DFT results

clean GaN(10-10) surface, neutral Al atom on Ga's site, periodic surface cell, 1.32 nm² / rev-vdW-DF2//r2SCAN+rVV10 (remark: r2SCAN+rVV10 missed its lab check) / surface segregation energy from the 6th atomic layer, negative if favorable 0.38 eV / ΔE_seg(L6→L2), negative for favourable segregation -0.08 eV / segregation energy from the sixth atomic layer to the third atomic layer, negative if favourable 0.05 eV / segregation energy from the sixth to the fourth atomic layer, negative if favourable 0.01 eV